DFT results

Q: What does r2SCAN+rVV10 give for SrLa4Y3Te8 [R-3m]?
A: The reflectance (λ = 450 nm) is 14 %, the reflectance (λ = 550 nm) is 13 %, the reflectance (λ = 633 nm) is 29 % and the reflectance (λ = 650 nm) is 31 %.

Task: estimate the DFT (r2SCAN) result for Sr3Pd2Zn3 [Cmcm].
Answer: reflectance (λ = 450 nm) 57 %, reflectance (λ = 550 nm) 63 %, reflectance (λ = 633 nm) 60 % and reflectance (λ = 650 nm) 60 %

Task: estimate the DFT (r2SCAN) result for ScPd2Au [P4/mmm].
Answer: reflectance (λ = 450 nm) 68 %, reflectance (λ = 550 nm) 60 %, reflectance (λ = 633 nm) 60 % and reflectance (λ = 650 nm) 59 %

Q: What does DFT (r2SCAN) give for V5W4Fe [P4/mmm]?
A: The reflectance (λ = 450 nm) is 53 %, the reflectance (λ = 550 nm) is 56 %, the reflectance (λ = 633 nm) is 59 % and the reflectance (λ = 650 nm) is 60 %.

Task: estimate the DFT (r2SCAN) result for CrN [P63/mmc].
Answer: reflectance (λ = 450 nm) 43 %, reflectance (λ = 550 nm) 47 %, reflectance (λ = 633 nm) 43 % and reflectance (λ = 650 nm) 42 %

Q: What does DFT (r2SCAN) give for Sc4CoRhCu2 [R-3m]?
A: The reflectance (λ = 450 nm) is 40 %, the reflectance (λ = 550 nm) is 45 %, the reflectance (λ = 633 nm) is 52 % and the reflectance (λ = 650 nm) is 52 %.

Task: estimate the DFT (r2SCAN) result for Ti6C2O3N [C2/m].
Answer: reflectance (λ = 450 nm) 49 %, reflectance (λ = 550 nm) 62 %, reflectance (λ = 633 nm) 65 % and reflectance (λ = 650 nm) 65 %

Task: estimate the DFT (r2SCAN) result for Au2Zn8Ga [C2/m].
Answer: reflectance (λ = 450 nm) 76 %, reflectance (λ = 550 nm) 80 %, reflectance (λ = 633 nm) 82 % and reflectance (λ = 650 nm) 82 %

Task: estimate the DFT (r2SCAN) result for TiV4W5 [P4/mmm].
Answer: reflectance (λ = 450 nm) 54 %, reflectance (λ = 550 nm) 55 %, reflectance (λ = 633 nm) 57 % and reflectance (λ = 650 nm) 57 %

Task: estimate the DFT (r2SCAN) result for Ca4Ni3Cu [Pmm2].
Answer: reflectance (λ = 450 nm) 50 %, reflectance (λ = 550 nm) 51 %, reflectance (λ = 633 nm) 50 % and reflectance (λ = 650 nm) 51 %

Task: estimate the DFT (r2SCAN) result for Ba2Pd4Sn3Ge [P-4m2].
Answer: reflectance (λ = 450 nm) 35 %, reflectance (λ = 550 nm) 63 %, reflectance (λ = 633 nm) 67 % and reflectance (λ = 650 nm) 67 %

Task: estimate the DFT (r2SCAN) result for SrMgGe [P-62m].
Answer: reflectance (λ = 450 nm) 54 %, reflectance (λ = 550 nm) 57 %, reflectance (λ = 633 nm) 60 % and reflectance (λ = 650 nm) 61 %